Calculated properties

formula  space group  case  measured  theory  result
hexagonal diamond Si  P63/mmc  +0.8% uniaxial strain along [0001]  unstrained Si (phase not stated): electron mass 0.19 m_e (smallest effective mass)  rSCAN  effective mass of electrons 0.27 m_e
MgS  F-43m  -  a = 5.62 Å (zincblende); MgS (Fm-3m): density 2.66 g/cm³ (calculated from X-ray cell)  PBE  a-axis length 5.696 angstrom; mass per unit volume 2.026 g/cm^3; avg. NN distance r$_{NN}$ 2.466 angstrom
Tl$_2$CO  P3m1  -  -  SevenNet-l3i5 (machine-learned potential)  C44 23.27 GPa; ν (Hill average) 0.335; longitudinal acoustic velocity (polycrystalline average) 3.257 km/s; S-wave velocity of the polycrystalline material 1.621 km/s; Θ$_D$ (elastic) 203.3 K
ZrTiSn$_2$Te$_8$  P2/m  -  -  LDA  volume 29.5 Å3/atom